First-principles data

Q: What does transition-state theory on r2SCAN+rVV10 give for HfCl4 adsorbed on a full inhibitor layer of aniline (bound by aniline → C6H6N* + ½ H2; 4.5 per nm²), less one molecule per cell, on bare TiN(100) (1.78 nm² cell, gas at 10 Pa) (remark: not checked against measurements; with estimated vibrations)?
A: The log10(θ) at adsorption-desorption equilibrium for the intact molecule, 250 °C, reactions ignored is -7.4.

Task: estimate the transition-state theory on rev-vdW-DF2//r2SCAN+rVV10 result for MoCl5 adsorbed on a full inhibitor layer of FC6H4NH2 (bound by FC6H4NH2 → C6H5NF* + ½ H2; 2.7 per nm²), less one molecule per cell, on bare W(110) (1.48 nm² cell, gas at 10 Pa) (remark: not checked against measurements; with estimated vibrations).
Answer: log10(θ) at adsorption-desorption equilibrium for the intact molecule, 400 °C, reactions ignored 0.0

Q: What does transition-state theory on ωB97M-V//r2SCAN+rVV10 give for MoO2Cl2 adsorbed on a full inhibitor layer of (dimethylamino)dimethyl(3,3,3-trifluoropropyl)silane (bound by SiMe2(C2H4CF3)(NMe2) + H* → SiC5H10F3* + C2H7N; 2.1 per nm²) on amorphous SiO2 with 4.1 OH/nm² (1.45 nm² periodic slab, gas held at 10 Pa) (remark: not checked against measurements; one patch of a glass that a learned potential made; the slab has a lower form; with estimated vibrations)?
A: The log10(θ) at adsorption-desorption equilibrium for the intact molecule, 400 °C, reactions ignored is -9.3.

Q: What does transition-state theory on rev-vdW-DF2//r2SCAN+rVV10 give for H2 adsorbed on amorphous HfO2 with 6.7 OH per nm², carrying the product of O-H* + Mo(NMe2)4 → O-Mo(NMe2)3* + HNMe2 (1.19 nm² cell, gas at 10 Pa) (remark: not checked against measurements; one patch of a glass that a learned potential made; the precursor's own reaction is doubtful)?
A: The log10(θ) at adsorption-desorption equilibrium for the intact molecule, 250 °C, reactions ignored is -8.3.